Computed values

HSE predicts that a neutral gallium monovacancy (next to 7 Ga, 6 Ni and 1 Sc) in ScNi5Ga7 (C2) (vs. pure elements, 26 atoms/cell) (remark: doubtful: it includes the strain energy of another functional's geometry) has a defect formation energy of 1.13 eV. SevenNet-0 (machine-learned potential) gives a neutral fluorine interstitial in Ag3SbF12 (P-1) (vs. pure elements, 32 atoms/cell) a defect formation energy of 0.02 eV. SevenNet-l3i5 (machine-learned potential) predicts that a neutral tellurium monovacancy (site 4 of 7) in CdZn6Te7 (R3m) (vs. pure elements, 42 atoms/cell) has a defect formation energy of 2.74 eV. r²SCAN gives a neutral N vacancy (next to 2 In, 3 Sc and 1 Y) in YSc4InN6 (Pm) (24-atom cell, from the pure elements) a defect formation energy of 2.81 eV. r²SCAN predicts that a neutral lanthanum monovacancy (site 1 of 2) in MgLa2Y (I-4m2) (vs. pure elements, 36 atoms/cell) has a defect formation energy of 1.44 eV. DFT-LDA gives a neutral yttrium monovacancy (next to 2 C and 1 N) in Y8C3N (R-3m) (vs. pure elements, 24 atoms/cell) (remark: doubtful: it includes the strain energy of another functional's geometry) a defect formation energy of 3.49 eV. r2SCAN+SOC predicts that a neutral indium monovacancy (site 1 of 2) in Ag15In4Bi (P4/mmm) (vs. pure elements, 40 atoms/cell) (remark: doubtful: it includes the strain energy of another functional's geometry) has a defect formation energy of 0.84 eV. SCAN predicts that a neutral Sn interstitial in SnSi13 (Imm2) (28-atom cell, Si-rich) (remark: doubtful: it includes the strain energy of another functional's geometry) has a defect formation energy of 3.21 eV. r²SCAN gives a neutral zinc monovacancy (site 2 of 2) in Mg3HgZn2Te6 (P3m1) (vs. pure elements, 36 atoms/cell) a defect formation energy of 2.92 eV. rVV10 predicts that a neutral iodine monovacancy (2-fold site) in AlBrI2 (Cm) (vs. pure elements, 36 atoms/cell) has a defect formation energy of 3.84 eV. r2SCAN+SOC gives a neutral copper antisite on the tantalum site in TaCu4Zn5 (P4/mmm) (vs. pure elements, 40 atoms/cell) (remark: doubtful: it includes the strain energy of another functional's geometry) a defect formation energy of 0.74 eV. WC gives a neutral hafnium monovacancy (site 2 of 2) in Hf2TaAlC3 (R3m) (vs. pure elements, 28 atoms/cell) (remark: doubtful: it includes the strain energy of another functional's geometry) a defect formation energy of 7.86 eV.